bare Pt(111), surface Pt atom (bonded to 9 Pt, and to O of the adsorbate; 0.1 Å above the adsorbate-free surface's top heavy atom) beside the adsorbed product of the step MoO2Cl2 → MoO2Cl* + Cl*, coverage 0.94 per nm²; r2SCAN+rVV10 (remark: the program warned about the relaxation's electronic state; the product may have lower forms); minimum bond distance r_min(Pt–Pt) 2.71 Å; upper end of the Pt–Pt bond-length range 2.94 Å; r(Pt_surf–O_ads) 2.11 Å
noncentrosymmetric orthorhombic Pca2₁ polymorph of Hf0.5Zr0.5O2, biaxially strained (0%) (101) film, one Hf16Zr16O64 special quasi-random supercell, monodomain state, direction 1 the long axis and direction 3 the polar axis, with P measured from fluorite; DFT-LDA (remark: not checked against measurements); piezoelectric stress coefficient e33 -1.62 C/m2; piezoelectric stress coefficient e31 -1.23 C/m2; piezoelectric stress coefficient e32 -1.52 C/m2; piezoelectric stress coefficient e15 -0.17 C/m2; piezoelectric stress coefficient e24 0.74 C/m2
gas-phase ion-pair formation e⁻ + AlMe2(CH2tBu) → AlMe2⁻ + CH2tBu⁺ (rearranged) + e⁻; r2SCAN-D4//ωB97X-D3(BJ) (remark: not checked against measurements); minimum energy thermochemically required for the reaction at 0 K 8.83 eV
hydroxylated monoclinic HfO2(-111), with 2.3 terminal OH and 2.3 bridging OH per nm², after adsorbing 4.6 HF per nm², reaction HF(g) → HF(surface, split or whole), 1.31 nm² cell; RPBE//r2SCAN+rVV10 (remark: not checked against measurements; a rebuilt layer, which a real surface needn't reach); mean energy change of the reaction on going from zero to this coverage -1.22 eV; interval-averaged reaction energy (coverage from 3.1/nm² to the current coverage) -1.29 eV
adsorbate-free Cu (111) facet, C atom (bonded to 3 H and C) of intact adsorbed BuOH, coverage 1.14 × 10¹⁴ cm⁻²; PBEsol ΔSCF on r2SCAN+rVV10 geometries (remark: its lab check passed, but had no case like this; the hole is probably overscreened in this small cell); Fermi-referenced C 1s XPS binding energy calibrated to a single measured peak 284.55 eV
InGaZnO4 (amorphous, low density, 5.53 g/cm³), Zn atom (bonded to 4 O at 1.92 to 2.02 Å), defect-free, melt-quenched sample 6; LAK on r2SCAN geometries (remark: such values missed their lab check; a learned potential made the glass); zinc-67 quadrupolar coupling C_Q 21.2 MHz
isolated slab with 8 metal-atom layers built from bulk ferroelectric Pca21 ZrO2 in the (011) orientation, polar axis c, with 1 × (O added as a peroxide) on each face per 38 Å² cell, faces named by its polarization as cut; LDA on r2SCAN+rVV10 geometries (remark: not checked against measurements); total energy of the corresponding bulk phase relative to the bulk m-phase (P21/c) 40.1 meV per cation
the reaction CH3OH* → CH2OH* + H* on Si-terminated C54-TiSi2(111); harmonic transition-state theory on optB88-vdW//rev-vdW-DF2 (remark: the same calculation in rev-vdW-DF2 missed its lab check on barriers); log10(kf/s⁻¹) at 200 °C -1.8; log10(kf/s⁻¹) at 300 °C 0.7; log10(kf/s⁻¹) at 400 °C 2.4; log10 of the reverse reaction rate per site in s⁻¹ at unit coverages and 300 °C 2.2; base-10 logarithm of the reactive sticking coefficient at 300 °C -11.7
c-indium oxide, cobalt at the indium position, charge 0, spin 2, on the In site with 6 O at a mean 2.18 Å, about S6 symmetry, nucleus: In with 6 O at 2.13 to 2.23 Å, 3.31 Å from the atom with the most spin, mean of 6 alike; HSE (remark: the isotropic part lacks core polarization); A_iso(¹¹⁵In) -1.76 MHz; axial component of the ¹¹⁵In hyperfine tensor, (A∥ − a_iso)/2 0.58 MHz
gas-phase reaction SiH3(dmp) → SiH3 + dmp, dmp: 3-dimethylaminopropyl; ωB97M(2)//PBE0-D3(BJ) (remark: not checked against measurements); BDE at 298 K 368.0 kJ mol⁻¹
an isolated pair of neutral Al and V atoms, lowest electronic state found, classical scattering by the repulsive part of the potential, by centre-of-mass energy; scalar-relativistic r2SCAN (remark: not checked against measurements); transport cross section at 100 eV 3.09 Å²; transport cross section at 300 eV 1.75 Å²; transport cross section at 1000 eV 0.772 Å²; transport cross section at 3000 eV 0.347 Å²
gaseous Ir(MeCp)(C2H4)2, name: bis(ethylene)(methylcyclopentadienyl)iridium; ωB97X-D3(BJ); minimum center–ligand bond length r(Ir–C) 2.102 Å; maximum centre-to-ligand Ir–C distance 2.270 Å; C2H4-Ir-C2H4 angle 95 degrees; smallest C2H4-Ir-MeCp angle 132 degrees; largest C2H4-Ir-MeCp angle 133 degrees
reaction Ru(acac)(CO)2* → Ru(acac)(CO)* + CO* on Ru/Si-terminated CsCl-type RuSi(110), acac: acetylacetonate; optB88-vdW//rev-vdW-DF2 (remark: this method puts whole depositions too far uphill); ΔEr (each adsorbed species calculated separately) -0.09 eV
AlN (aluminum nitride), interstitial carbon atom, total magnetization (μB): 0 for q = +2, 1 for q = +1, metastable minimum for q = +2; HISS (remark: the carrier changes its orbital on the way; one vibration describes it poorly; such barriers missed their lab check, and real ones can be far lower); Marcus barrier for hole capture in charge state +1 0.13 eV
otherwise H-covered Si0.5Ge0.5(001)-2×1, strained to the lattice of Si (−2.0%), reaction Si2H6(g) → SiH3* + SiH3* (dissociative adsorption; SiH3 goes to the Si atom and SiH3 to the Ge atom) at the two atoms of one dimer (bare Si and bare Ge), 2.36 nm² cell; transition-state theory on r2SCAN+rVV10 (remark: this method missed its lab check on barriers; one random arrangement of the alloy); lg(r/s⁻¹) per free surface site, gas → TS, 1 Torr, 400 °C 0.4; lg(r/s⁻¹) per free surface site, gas → TS, 1 Torr, 600 °C 0.8; lg(r/s⁻¹) per free surface site, gas → TS, 1 Torr, 800 °C 1.1; lg(r/s⁻¹) per free surface site, gas → TS, 1 Torr, 1000 °C 1.3; common logarithm of the rate constant in s⁻¹ for the adsorbed reactant to cross the barrier at 400 °C 7.5; common logarithm of the rate constant in s⁻¹ for the adsorbed reactant to cross the barrier at 600 °C 8.6
Al2O3(0001) (α phase, clean surface), C atom (bonded to 3 H and O) of intact adsorbed SiMe3(OMe), coverage 0.73 × 10¹⁴ cm⁻²; HSE06 ΔSCF on r2SCAN+rVV10 geometries (remark: its lab check passed, but had no case like this; at best metastable, as a reacted form is lower); BE(C 1s) relative to E_vac of the surface prior to adsorption (single-line experimental calibration) 292.25 eV
hexagonal molybdenum phosphide; RPBE (remark: not checked against measurements); electron-phonon interaction constant lambda 0.273; a-axis transport EPC constant 0.313; transport electron-phonon coupling constant λtr along c 0.340; logarithmically averaged phonon energy ħω_log 27.5 meV
Al(C2H5)3F adsorbed on the Al-terminated Al3Ti(110) surface; rev-vdW-DF2; adsorbate net charge from Bader charge analysis -0.97 e; adsorption-induced work function change at a coverage of one adsorbate per 1.4 nm² 0.28 eV; highest harmonic wavenumber of the adsorbate 3000 cm-1
Al (aluminum) (Fm-3m), substitutional Rh on the Al site at the (111) intrinsic stacking fault; r2SCAN (VASP) (remark: this method missed its lab check; the reference site may not be converged); change in fault energy per 1% of sites, estimated for a dilute random solid solution 6.1 mJ/m²
SiH2SiH2* → 2 SiH2* on the Si-terminated PtSi(011) surface (b < a < c); optB88-vdW//rev-vdW-DF2 (remark: the same calculation in rev-vdW-DF2 missed its lab check); Ea from the adsorbed reactant 1.15 eV
gas-phase DEA channel GeF3(OH) + e⁻ → GeF3⁻ + OH; B2GP-PLYP-D3(BJ)//ωB97X-D3(BJ) (remark: not checked against measurements); minimum energy thermochemically required for the reaction at 0 K 0.69 eV
bare W(110), ordered monolayer of the phosphonic acid C18H39O3P (R-PO(OH)2 → RPO3* + H2, R = octadecyl); BEEF-vdW on rev-vdW-DF2 geometries (remark: not checked against measurements; a small difference, which magnifies errors); reaction energy per additional molecule as coverage goes from 3.54 to 4.04 nm⁻² (negative if favourable) -3.6 eV; reaction energy per additional molecule as coverage goes from 4.04 to 4.72 nm⁻² (negative if favourable) -4.7 eV
scission of the Si-N bond of SiF3-N(SiH3)2 (a Si3N4 model cluster) by H2F3⁻ in aqueous solution, extra explicit waters: 3, etchant: 1 M, mechanism: associative; ωB97M-V/SMD//B3LYP-D4 (remark: this method missed its lab check; no saddle was found, so a constrained structure stands in for it); electronic energy of the fourth transition state (Si–N bond breaking) with respect to the isolated reactants -126.7 kJ mol⁻¹
gaseous Hf(NMe2)2(NEtMe), name: bis(dimethylamido)(ethylmethylamido)hafnium; ωB97X-D3(BJ); zero-point energy correction 7.459 eV
gas-phase DEA reaction MoHCl3 + e⁻ → MoCl3 + H⁻; r2SCAN-D4//ωB97X-D3(BJ) (remark: not checked against measurements); minimum energy thermochemically required for the reaction at 0 K 1.82 eV
the reaction Al(CH3CH(CH2)CH3)3* + TiCpCl3* → Al(CH3CH(CH2)CH3)3Cl* + TiCpCl2* on Al-terminated γ-TiAl(110); r2SCAN+rVV10//rev-vdW-DF2 (remark: this method puts whole depositions too far uphill; the energy of spin polarization is rev-vdW-DF2's; the slab's lower magnetic state isn't used); ΔEr (each adsorbed species calculated separately) -1.00 eV
bond-breaking step CH3OH* → CH3O* + H* on bromine-precovered molybdenum (110), 6.2 Br nm⁻², slab cell with a surface area of 1.12 nm²; rev-vdW-DF2 (remark: this method missed its lab check on clean surfaces' barriers; any barrier to entering the layer is left out); transition-state energy referenced to the vapour-phase reactant -0.38 eV
one Al atom on free-standing monolayer 1T-TiS2 with one S vacancy in the upper face, at the transition state for passing through; r2SCAN+rVV10; energy penalty for distorting the sheet 2.90 eV
W atom dissolved interstitially in amorphous WSi2, relaxed from the largest voids, site-averaged; RPBE on r2SCAN geometries (remark: not checked against measurements; a learned potential made the glass; the glass settled further at some sites); solution energy referenced to bulk W 0.16 eV
N on S's site in free-standing monolayer 1T-SnS2; r2SCAN+rVV10 (remark: not checked against measurements); neutral formation energy from N2 gas and α-S 2.72 eV
Au(111) (clean surface), ordered monolayer of the carboxylic acid C19H38O2 (R-COOH → RCOO* + ½ H2, R = octadecyl), areal density 3.92 nm⁻², 2-molecule supercell; optB88-vdW on rev-vdW-DF2 geometries (remark: not checked against measurements; noisy by about 0.05 eV; without the herringbone reconstruction); WF of the uncoated surface 5.51 eV
amorphous In-Ga-Zn oxide (In:Ga:Zn = 3:1:2), O atom (bonded to 3 In and 1 Zn; 3.77 Å from the defect) at interstitial H (charge -1; as H on metal; nearest metals Zn at 1.8 Å, In at 1.9 Å, Zn at 2.5 Å, In at 2.7 Å and Ga at 3.3 Å); HSE06 on r2SCAN geometries (remark: such values missed their lab check; a learned potential made the glass; usually not the lowest form at this charge; includes a lasting rearrangement of the glass); ¹⁷O QCC (C_Q) 2.53 MHz